* Ce2NiO2Se2 (P-4m2, #115): r2SCAN interband ε2 (3 eV) 2.6, interband ε2 (5 eV) 5.7
* BaAgP3O9 (P212121, #19): r2SCAN shifted to the HSE06 gap refractive index at 589 nm (along a) 1.65, refractive index at 589 nm (along b) 1.63, refractive index at 589 nm (along c) 1.64
* Mg5Pd4Ga (P4/mmm): r2SCAN interband ε2 (0.5 eV) 121, interband ε2 (0.75 eV) 47, interband ε2 (1 eV) 26, interband ε2 (1.25 eV) 16, interband ε2 (1.5 eV) 13, interband ε2 (2 eV) 11
* MgSn4 (I4/mmm, #139): r2SCAN electrons per atom (filled shells, Sn 5s) 1.5, band centre from the Fermi level (filled shells, Sn 5s) -7.21 eV, electrons per atom (filled shells, Sn 5p) 2.8, band centre from the Fermi level (filled shells, Sn 5p) -2.81 eV
* ThMgIr4 (F-43m): r2SCAN mean Bader basin volume (Th) 19.8 Å³, mean Bader basin volume (Mg) 6.1 Å³, mean Bader basin volume (Ir) 20.2 Å³
* EuAt2 (P-3m1): r2SCAN+rVV10 shifted to the HSE06 gap refractive index at long wavelengths 2.01, electronic permittivity 4.05, refractive index at 589 nm 2.10, birefringence at long wavelengths 0.054, birefringence at 589 nm 0.089, Abbe number 13
* Ni3Cu (Pmmm, #47): r2SCAN field gradient Vzz (Cu) 0.40 ×10²¹ V/m², field gradient's asymmetry (Cu) 0.45, quadrupole coupling size (Cu) 2.15 MHz, highest NQR line (Cu) 1.11 MHz
* spinel MgIn2O4 (Fd-3m): r2SCAN energy above hull 39 meV/atom, cohesive energy 4.69 eV/atom, density 5.90 g/cm³